Calculations on the Ru_Ga defect (site 1 of 2) in GaInP2 (space group P1) (1 out of 8) with r2SCAN yield a net μ_spin per cell of 0.994 Bohr magnetons and a max. atomic spin moment m_s of 0.446 Bohr magnetons.

Calculations on a neutral Na-on-Zn antisite (site 2 of 3) in KNaZn3O4 (space group Cm) (27-atom cell) with HLE17 yield a net μ_spin per cell of 1.005 Bohr magnetons and a max. atomic spin moment m_s of 0.408 Bohr magnetons.

With r2SCAN, we obtain for Sn substituting for Co in Mg2CrCo3S8 (space group R-3m) (1 in 6) (remark: not the ground state) a net μ_spin per cell of 7 Bohr magnetons and a max. atomic spin moment m_s of 2.821 Bohr magnetons.

With r2SCAN, we obtain for a neutral Cd vacancy (site 1 of 5) in Cd5Zn3Se2Te6 (space group R3m) (48-atom cell) (remark: doubtful) a net μ_spin per cell of 0.447 Bohr magnetons and a max. atomic spin moment m_s of 0.055 Bohr magnetons.

With r2SCAN, we obtain for the V_As× defect (next to 2 Al and 2 Ga) in AlGa5N4As2 (space group Cm) (36-atom host supercell) (remark: doubtful) a net μ_spin per cell of 0.333 Bohr magnetons and a max. atomic spin moment m_s of 0.020 Bohr magnetons.

Calculations on the Au_Mo defect in strontium molybdate (space group C2/c) (1 out of 4) with LDA yield a net μ_spin per cell of 3 Bohr magnetons and a max. atomic spin moment m_s of 0.507 Bohr magnetons.

With r2SCAN, we obtain for the H_i× defect in TlKCl2 (space group R-3m) (28-atom host supercell) a net μ_spin per cell of 1 Bohr magnetons.

Calculations on Fe substituting for Zn (site 2 of 3) in Mg4CdZn3O8 (space group P3m1) (1 in 12) with LDA (remark: doubtful: the moment doesn't fit the electron count, so bands are partly filled on this k-mesh) yield a net μ_spin per cell of 4.176 Bohr magnetons and a max. atomic spin moment m_s of 3.587 Bohr magnetons.

With r²SCAN+rVV10, we obtain for the Mg_Ti defect in VTiMnSe4 (space group P1) (1 out of 4) a net μ_spin per cell of 0.000 Bohr magnetons and a max. atomic spin moment m_s of 4.450 Bohr magnetons.

With PBEsol, we obtain for the Rh_Cu defect in 2H delafossite copper aluminum oxide (with 25% rhodium) (remark: doubtful) a net μ_spin per cell of 0.314 Bohr magnetons and a max. atomic spin moment m_s of 0.250 Bohr magnetons.

With r²SCAN+rVV10, we obtain for the Ga_Ge defect (site 3 of 4) in Ge4SSe3 (space group Pm) (with 6.25% gallium) a net μ_spin per cell of 1 Bohr magnetons and a max. atomic spin moment m_s of 0.232 Bohr magnetons.

With PBEsol, we obtain for Cd substituting for Ga (site 2 of 2) in InGa4Te7 (space group Pmn21) (1 in 8) (remark: doubtful: the moment doesn't fit the electron count, so bands are partly filled on this k-mesh) a net μ_spin per cell of 0.775 Bohr magnetons and a max. atomic spin moment m_s of 0.117 Bohr magnetons.

With r²SCAN+rVV10, we obtain for Mn substituting for Si (site 5 of 8) in Si8Ge5Sn3 (space group P3m1) (1 in 24) (remark: doubtful: the moment doesn't fit the electron count, so bands are partly filled on this k-mesh) a net μ_spin per cell of 3.5 Bohr magnetons and a max. atomic spin moment m_s of 3.709 Bohr magnetons.

Calculations on N substituting for O (2-fold site) in BiO2 (space group Pnna) (1 in 32) with LDA yield a net μ_spin per cell of 1 Bohr magnetons and a max. atomic spin moment m_s of 0.984 Bohr magnetons.

Calculations on the Zn_Ge defect (site 2 of 2) in Co2GeSi (space group R3) (1 out of 8) with r²SCAN+rVV10 (remark: doubtful: the moment doesn't fit the electron count, so bands are partly filled on this k-mesh) yield a net μ_spin per cell of 3.859 Bohr magnetons and a max. atomic spin moment m_s of 0.842 Bohr magnetons.

With PBEsol, we obtain for the Si_P defect (site 6 of 7) in Al3In5P7As (space group R3m) (1 out of 28) (remark: doubtful: the moment doesn't fit the electron count, so bands are partly filled on this k-mesh) a net μ_spin per cell of 0.555 Bohr magnetons and a max. atomic spin moment m_s of 0.094 Bohr magnetons.

With optB86b-vdW+U, we obtain for the V_Cr× defect in chromium selenide bromide (space group P3m1) (27-atom host supercell) (remark: doubtful: the moment doesn't fit the electron count, so bands are partly filled on this k-mesh) a net μ_spin per cell of 21.37 Bohr magnetons and a max. atomic spin moment m_s of 3.405 Bohr magnetons.

Calculations on the V_Br× defect (site 2 of 3) in LuLi3Br6 (space group C2) (30-atom host supercell) with r2SCAN yield a net μ_spin per cell of 1 Bohr magnetons and a max. atomic spin moment m_s of 0.170 Bohr magnetons.

Calculations on a neutral H interstitial in Cs2LiPO4 (space group Cmc21) (32-atom cell) with PBEsol+D3(BJ) yield a net μ_spin per cell of 0.945 Bohr magnetons.

With PBEsol, we obtain for the Be_Sn defect in kesterite CZTS (1 out of 4) (remark: doubtful: the moment doesn't fit the electron count, so bands are partly filled on this k-mesh) a net μ_spin per cell of 0.545 Bohr magnetons and a max. atomic spin moment m_s of 0.056 Bohr magnetons.

With WC, we obtain for the Sn_In defect in InAgGeS4 (space group I-4) (1 out of 5) (remark: doubtful: the k-mesh, or the interpolation on it, may be too coarse) a net μ_spin per cell of 0.926 Bohr magnetons.

With HSE06, we obtain for the Cr_W× defect in WTiCrN3 (space group P3m1) (24-atom host supercell) (remark: doubtful) a net μ_spin per cell of 4.185 Bohr magnetons and a max. atomic spin moment m_s of 2.563 Bohr magnetons.

With HLE16, we obtain for the Mg_i× defect in W4Zn3MgO16 (space group P2) (24-atom host supercell) a net μ_spin per cell of 0.013 Bohr magnetons.

Calculations on the V_Mn× defect in MnHfO4 (space group P2/c) (24-atom host supercell) with SCAN+rVV10 (remark: not the ground state) yield a net μ_spin per cell of 7.051 Bohr magnetons and a max. atomic spin moment m_s of 2.579 Bohr magnetons.

Calculations on Bi substituting for Se in Zn3Se2Te (space group I-4m2) (1 in 10) with r²SCAN+D3(BJ)-ATM yield a net μ_spin per cell of 0.928 Bohr magnetons and a max. atomic spin moment m_s of 0.207 Bohr magnetons.

Calculations on the Au_Mn defect in thortveitite-type manganese pyrophosphate (space group C2/m) (1 out of 8) with r2SCAN (remark: not the ground state; doubtful: the moment doesn't fit the electron count, so bands are partly filled on this k-mesh) yield a net μ_spin per cell of 35.51 Bohr magnetons and a max. atomic spin moment m_s of 4.411 Bohr magnetons.

Calculations on a neutral Bi-on-Br antisite in a sheet of BiSeBr (36-atom cell) with r²SCAN+rVV10 yield a net μ_spin per cell of 2 Bohr magnetons.

With sX-LDA, we obtain for the S_N defect in manganese mononitride (space group I4/mmm) (1 out of 16) (remark: doubtful: the result may have an error that comes from the set-up or the analysis) a net μ_spin per cell of 0.433 Bohr magnetons.

Calculations on Fe substituting for Se (site 2 of 2) in BaSc2Se4O12 (space group P-1) (1 in 8) with r2SCAN yield a net μ_spin per cell of 4 Bohr magnetons and a max. atomic spin moment m_s of 2.888 Bohr magnetons.

Calculations on the Mn_Ge defect (6-fold site) in germanium nitride (space group I4_1/amd) (1 out of 12) with PBEsol+U yield a net μ_spin per cell of 3.001 Bohr magnetons and a max. atomic spin moment m_s of 3.196 Bohr magnetons.

Calculations on the Ge_Bi defect in K2Ca2SbBi (space group P4mm) (1 out of 4) with optB88-vdW yield a net μ_spin per cell of 1 Bohr magnetons and a max. atomic spin moment m_s of 0.555 Bohr magnetons.

With r2SCAN, we obtain for the Si_Mo defect (4-fold site) in beta′-molybdenum trioxide (1 out of 8) a net μ_spin per cell of 2 Bohr magnetons and a max. atomic spin moment m_s of 0.747 Bohr magnetons.